Simulation summary

rhodium silicide (RhSi) (space group Pnma, no. 62), Au diffusion via vacancies, on Si's site, paired with a vacancy of Si, axes b < a < c | r²SCAN | Q_B(Au, TS) from Bader charge analysis: -0.61 e | magnetic moment of Au at the transition state: 0 μ_B | V_rel (saddle point): 6.1 Å3 | shortest Au-Si interatomic distance at the saddle point: 2.31 Å | shortest Au-Rh interatomic distance at the saddle point: 2.57 Å